tetragonal Au12InSn2 (#87) by PET-OMAD-S (machine-learned potential) (remark: without LO-TO splitting) => highest phonon wavenumber at q = 0 (without LO–TO splitting) 138 1/cm
monoclinic MoTa2Nb4 (#12) by AM05 => density of electronic states g(E) within roughly 0.2 eV on either side of the Fermi level 1.152 states/eV per atom
monoclinic C21H12OS2 (#13) by rVV10 => lowest zone-center optical phonon frequency (negative if imaginary) 30.67 1/cm
tetragonal SrAuSn3 (#107) by SCAN => calculated bandgap energy 0.00 eV
tetragonal Ba2TcSe4 (#139) by SevenNet-l3i5 (machine-learned potential) (remark: doubtful: it relaxed to a cell whose proportions differ from the given one's by over 8%) => bulk modulus K 38 GPa
rhombohedral AcCd2BiO6 (#146), ordering with R3 symmetry, 62% of pairs unlike by DFT-PBEsol => relative energy vs. the R3 ordering with 71% heteroatomic pairs 0.459 meV/atom
TaPd2Au (I4/mmm) by WC => density of electronic states g(E) within roughly 0.2 eV on either side of the Fermi level 0.603 states/eV per atom, average electron speed at the Fermi level 3.518 10⁵ m/s
orthorhombic HfNb2Cr2N5 (#44) by DFT-PBEsol => density of electronic states g(E) within roughly 0.2 eV on either side of the Fermi level 0.467 states/eV per atom, spin polarization ratio near the Fermi energy -0.47 %, maximum site-projected spin moment 2.115 Bohr magnetons